DFT results

| Compound | Space group | Case | Functional | Remark | Result |
|---|---|---|---|---|---|
| MgC2 | #191 | lattice parameters set to MgB2 values | WC | - | mean density of states in a window of roughly ±0.2 eV centred on EF 0.428 states/eV per atom; average vF 7.529 10⁵ m/s |
| W3Mo3Rh2 | #115 | - | SOGGA | - | volume 14.9 Å³/atom |
| Ti2MoSi | #131 | - | DFT-HSE06 | - | mean density of states in a window of roughly ±0.2 eV centred on EF 0.944 states/eV per atom |
| TiWCu | P4/nmm | - | PET-OMat-S (machine-learned potential) | - | G_Hill 79.83 GPa; Young's modulus (Voigt–Reuss–Hill average) 208.2 GPa; elastic constant C11 266.2 GPa; elastic constant C12 153.2 GPa; elastic constant C13 116.8 GPa; elastic constant C33 286.3 GPa |
| Rb5AgSOTe | P4mm | - | DFT-r2SCAN | - | static dielectric constant ε0 7.7 |
| Sc2PbSnO6 | R3 | +2% biaxial strain in the (0001) plane | DFT-PBEsol | - | lowest zone-center optical phonon frequency (negative if imaginary) 76.65 cm-1 |
| Ga3Al5 | #65 | - | DFT-HSE06 | doubtful: it relaxed to a cell whose proportions differ from the given one's by over 8% | calculated band gap Eg 0.00 eV |
| AgPdGa | #187 | - | DFT-PBEsol | - | lowest zone-center optical phonon frequency (negative if imaginary) -26.71 cm-1 |
| W3Mo | #129 | - | DFT (LDA) | - | calculated band gap Eg 0.00 eV |
| Ca2Ag5AuGa4 | #71 | - | DFT-r2SCAN | - | mean density of states in a window of roughly ±0.4 eV centred on EF 0.338 states/eV per atom; maximum zone-centre vibrational frequency of the computational cell 227.5 cm-1; CaAg3Ga2–CaAu3Ga2 mixing energy (Cmmm endmembers as reference) -5.071 meV/atom |
| TiCuAl6 | Fm-3m | - | LDA (VWN) | - | mean density of states in a window of roughly ±0.2 eV centred on EF 0.414 states/eV per atom |
| BiSeO | #139 | - | DFT-r2SCAN | without LO-TO splitting | highest-frequency Γ mode without LO–TO splitting 398 cm-1 |
| Ca2SnTe3 | #71 | under uniaxial strain of -2% in the [010] direction | DFT-PBEsol | - | calculated lowest direct bandgap 1.167 eV |
| Zr2NbTaN4 | Pmm2 | - | PET-OMat-S (machine-learned potential) | - | G_Hill 137.7 GPa; Young's modulus (Voigt–Reuss–Hill average) 352.9 GPa; VRH Poisson's ratio 0.281; longitudinal acoustic velocity (polycrystalline average) 6.984 km s⁻¹; transverse acoustic velocity vT in polycrystalline form 3.851 km s⁻¹; ΘD (elastic) 566.8 K |
| Au2CrO2 | #164 | +1% equibiaxial strain in (0001), other strain components zero | AM05 | doubtful | mean density of states in a window of roughly ±0.2 eV centred on EF 0.486 states/eV per atom |
| Al5AsSb4 | #160 | - | PET-OMat-S (machine-learned potential) | - | lowest zone-center optical phonon frequency (negative if imaginary) 37.98 cm-1 |
| BaCaSe2 | #194 | - | DFT-PBEsol | without LO-TO splitting | highest-frequency Γ mode without LO–TO splitting 241 cm-1 |
| LaYMo2N6 | #6 | - | DFT-r2SCAN | - | lowest zone-center optical phonon frequency (negative if imaginary) 55.20 cm-1; mean clamped-ion dielectric constant 7.236; direction-averaged n(0) 2.690 |
| Na2BaP2 | I4/mmm | - | revTPSS | - | formation enthalpy -0.68 eV atom⁻¹ |
| CsRbAg2S2 | P4mm | - | PET-MAD-S 1.6 (machine-learned potential) | - | G_Hill 12.42 GPa; Young's modulus (Voigt–Reuss–Hill average) 31.82 GPa; elastic constant C11 46.60 GPa; elastic constant C12 13.75 GPa; elastic constant C13 17.27 GPa; elastic constant C33 30.78 GPa |
| In3Al2Sb2As3 | #160 | under uniaxial strain of -1% in the [1-100] direction | r²SCAN0+SOC | - | calculated lowest direct bandgap 0.856 eV; E(ε) − E(0) 0.792 meV/atom; uniaxial stress (tension positive) -0.910 GPa |
| Ta2V2W3 | R-3m | - | DFT-PBEsol | - | volume 15.4 Å³/atom |
| La2AlGe | #38 | - | DFT (LDA) | doubtful: it includes the strain energy of another functional's geometry | formation enthalpy -0.64 eV atom⁻¹ |
| MoNbV4 | F-43m | - | DFT-PBEsol | - | B0 215 GPa |